Simulation summary

Q: What does r²SCAN+rVV10 with HSE06 band edges give for an I4mm BaSrTi2O6(110) [perovskite (100)]/Pmc2_1 InGaN2(100) [wurtzite (11-20)] heterostructure?
A: The valence band lineup (film measured from the substrate) is -1.47 eV and the conduction band lineup (film measured from the substrate) is 0.239 eV.

Task: estimate the r²SCAN+rVV10 with HSE06 band edges result for a R-3m KErTe2(10-11)/F-43m InP(110) heterostructure (remark: 4f levels left out).
Answer: valence band lineup (film measured from the substrate) 0.209 eV and conduction band lineup (film measured from the substrate) 0.473 eV

Q: What does r²SCAN+rVV10 with HSE06 band edges give for a R-3m KTbS2(10-11)/I-42d CuGaS2(110) heterostructure (remark: 4f levels left out)?
A: The valence band lineup (film measured from the substrate) is -0.411 eV and the conduction band lineup (film measured from the substrate) is 0.546 eV.

Task: estimate the r²SCAN+rVV10 with HSE06 band edges result for a P6_3/mmc CaIn2P2(0001)/Fddd RuAl2(001) heterostructure.
Answer: valence band lineup (film measured from the substrate) -0.0428 eV and conduction band lineup (film measured from the substrate) 0.505 eV

Q: What does r²SCAN+rVV10 with HSE06 band edges give for a F-43m ZnSe(100)/I-42m Cu2ZnGeSe4(001) heterostructure?
A: The valence band lineup (film measured from the substrate) is -0.0256 eV and the conduction band lineup (film measured from the substrate) is 1.52 eV.

Q: What does r²SCAN+rVV10 with HSE06 band edges give for a R-3m Sb2Te3(0001)/Pbcn AlTaO4(010) heterostructure?
A: The valence band lineup (film measured from the substrate) is 2.62 eV and the conduction band lineup (film measured from the substrate) is -2.15 eV.

Q: What does r²SCAN+rVV10 with HSE06 band edges give for an I4/mmm Ba4As2O(001)/P-1 CaGe2O5(10-1) heterostructure?
A: The valence band lineup (film measured from the substrate) is 2.83 eV and the conduction band lineup (film measured from the substrate) is -0.706 eV.

Q: What does r²SCAN+rVV10 with HSE06 band edges give for an I4/mmm Ba2HfS4(101)/I-4 InPS4(100) heterostructure?
A: The valence band lineup (film measured from the substrate) is 1.11 eV and the conduction band lineup (film measured from the substrate) is -0.735 eV.

Q: What does r²SCAN+rVV10 with HSE06 band edges give for Pbam Bi2Al4O9(010) on Pnnm OsSb2(110)?
A: The valence band lineup (film measured from the substrate) is -2.31 eV and the conduction band lineup (film measured from the substrate) is 0.662 eV.

Task: estimate the r²SCAN+rVV10 with HSE06 band edges result for a R-3m LaCuO2(01-12)/P4/nmm LaCuOS(102) heterostructure.
Answer: valence band lineup (film measured from the substrate) -1.27 eV and conduction band lineup (film measured from the substrate) -0.306 eV

Q: What does r²SCAN+rVV10 with HSE06 band edges give for a Pm-3m CsHgF3(110)/I-42d CuInS2(110) heterostructure?
A: The valence band lineup (film measured from the substrate) is -1.58 eV and the conduction band lineup (film measured from the substrate) is -0.435 eV.

Task: estimate the r²SCAN+rVV10 with HSE06 band edges result for a F-43m AlSb(110)/Cc Ga2S3(010) heterostructure.
Answer: valence band lineup (film measured from the substrate) 0.423 eV and conduction band lineup (film measured from the substrate) -1.00 eV

Q: What does r²SCAN+rVV10 with HSE06 band edges give for a P6_3/mmc LiO(10-10)/Pnma Sb2Se3(100) heterostructure?
A: The valence band lineup (film measured from the substrate) is 0.180 eV and the conduction band lineup (film measured from the substrate) is 3.20 eV.

Task: estimate the r²SCAN+rVV10 with HSE06 band edges result for a Pmc2_1 ScAlN2(100) [wurtzite (11-20)]/Pmn2_1 Cu3AsS4(010) heterostructure, fit 2.
Answer: valence band lineup (film measured from the substrate) -0.143 eV and conduction band lineup (film measured from the substrate) 3.10 eV

Q: What does r²SCAN+rVV10 with HSE06 band edges give for a P6_3/mmc MoS2(0001)/I-43m Li3NbO4(110) heterostructure?
A: The valence band lineup (film measured from the substrate) is 1.52 eV and the conduction band lineup (film measured from the substrate) is -2.51 eV.

Task: estimate the r²SCAN+rVV10 with HSE06 band edges result for a R-3m GaGeTe(0001)/P-42_1m BaSe3(101) heterostructure, fit 2.
Answer: valence band lineup (film measured from the substrate) 0.523 eV and conduction band lineup (film measured from the substrate) -0.531 eV